Calculated properties

RPBE ΔSCF on r²SCAN+rVV10 geometries predicts that a surface Ti atom (bonded to 8 Si, and to O of the adsorbate; level with the adsorbate-free surface's top heavy atom; one of 2 alike) beside intact adsorbed EtCOOH on bare C54-TiSi2(001) (coverage 0.64 per nm²) (remark: its lab check passed, but had no case like this; the thin slab distorts; the surface is metastable, as it has a lower form; its calibration, in a metal, may not carry over; a bond of the surface opens) has a Ti 2p3/2 core-electron binding energy (CEBE) from EF on a scale anchored to one measured line of 453.90 eV.